Computed values

1. the reaction CH3C* + O* → CH2C* + OH* on Rh(100): RPBE//rev-vdW-DF2 transition-state energy relative to the separately adsorbed reactants 1.40 eV